First-principles data

formula & space group & theory & result & observed \\
\hline
C$_{8}$H$_{22}$Br$_{2}$Si$_{3}$ & C2/c, no. 15 & r2SCAN+rVV10 & bulk modulus 9 GPa & - \\
Pd$_{6}$BiSb$_{2}$ & P$\bar{6}$2m, no. 189 & r²SCAN & ε$_{2}$ at 0.5 eV excluding the intraband (Drude) term 50; ε$_{2}$ at 0.75 eV excluding the intraband (Drude) term 33; ε$_{2}$ at 1 eV excluding the intraband (Drude) term 22; ε$_{2}$ at 1.25 eV excluding the intraband (Drude) term 20; ε$_{2}$ at 1.5 eV excluding the intraband (Drude) term 20; ε$_{2}$ at 2 eV excluding the intraband (Drude) term 16 & - \\
BaSiSe$_{3}$ & C2/m, no. 12 & r2SCAN+rVV10 & bulk modulus 32 GPa & - \\
Yb$_{2}$BeSi$_{3}$ & Fmmm, no. 69 & r²SCAN & minimum Be–Si interatomic distance 2.17 Å; minimum Yb–Si interatomic distance 3.01 Å & - \\
SrRh$_{5}$Sb$_{3}$ & Cmcm, no. 63 & r²SCAN & mean atoms-in-molecules (AIM) basin volume for Sr 20.3 Å3; mean atoms-in-molecules (AIM) basin volume for Rh 19.1 Å3; mean atoms-in-molecules (AIM) basin volume for Sb 21.6 Å3 & - \\
C$_{16}$H$_{16}$N$_{6}$O$_{12}$ & P$\bar{1}$, no. 2 & r2SCAN+rVV10 shifted to the HSE06 gap & 589 nm refractive index along an indicatrix axis inclined at 12° to a 1.51; refractive index (589 nm, 37° from c) 1.92; index of refraction at 49° to the b-axis for a wavelength of 589 nm 1.93 & - \\
Ba$_{2}$Pd$_{6}$CuSi & C2/m, no. 12 & r²SCAN & Ba 5d PDOS at E$_{F}$ (states/eV/Ba atom) 0.22; Pd 4d PDOS at E$_{F}$ (states/eV/Pd atom) 0.16; Cu 3d PDOS at E$_{F}$ (states/eV/Cu atom) 0.095; Si 3p PDOS at E$_{F}$ (states/eV/Si atom) 0.60 & - \\
RbAcPtO$_{3}$ & C2/m, no. 12 & r²SCAN & EFG tensor eigenvalue V$_{zz}$ for Rb -3.57 ×10²¹ V/m²; electric field gradient asymmetry η at the rubidium nucleus 0.30; modulus of the rubidium nuclear quadrupole coupling e²Qq/h 11.5 MHz; highest Rb NQR frequency 5.85 MHz; EFG tensor eigenvalue V$_{zz}$ for Ac -11.4 ×10²¹ V/m²; electric field gradient asymmetry η at the actinium nucleus 0.89 & - \\
Zr4P3S & R-3m & r²SCAN & L* (CIELAB colour) 75; a* (CIELAB colour) 5; b* 10; C*$_{ab}$ 11 & - \\
2H-SnS2 & P-3m1 & r2SCAN+rVV10 shifted to the HSE06 gap & refractive index perpendicular to the c axis at 589 nm 2.87; refractive index for 589 nm light polarised parallel to the c-axis 2.77 & refractive index 2.85 (in the basal plane), refractive index 2.16 (along c) \\
Ga$_{2}$Al$_{2}$Sn & P4/mbm, no. 127 & r²SCAN & ε$_{2}$ at 3 eV excluding the intraband (Drude) term 6.5; ε$_{2}$ at 5 eV excluding the intraband (Drude) term 1.3 & - \\
Ti$_{2}$TaRh$_{3}$ & P4/mmm, no. 123 & r²SCAN & theoretical E$_{g}$ 0.00 eV & - \\
Ca4Sn3GeN8 & R-3m & r2SCAN+SOC & spin splitting ΔE$_{VB}$ 0.00 meV; linear-in-k valence-band spin-splitting parameter 0.00 eV Å; conduction band spin-splitting energy 0.00 meV; conduction-band spin-splitting coefficient α 0.00 eV Å & - \\
ZrTi2Pd3 & P4/mmm & r²SCAN & minimum Ti–Pd interatomic distance 2.74 Å; shortest Zr–Zr distance 2.90 Å & - \\
Sc8Ru2Au & Imm2 & r²SCAN & density of states at the Fermi level with spin-orbit coupling 0.74 per eV per atom & - \\
ordered K$_{0.5}$Li$_{0.5}$FeBr$_{4}$ & P$\bar{3}$, no. 147 & r2SCAN+U+rVV10 & mean atoms-in-molecules (AIM) basin volume for K 25.0 Å3; mean atoms-in-molecules (AIM) basin volume for Li 3.9 Å3; mean atoms-in-molecules (AIM) basin volume for Fe 12.4 Å3; mean atoms-in-molecules (AIM) basin volume for Br 37.9 Å3 & - \\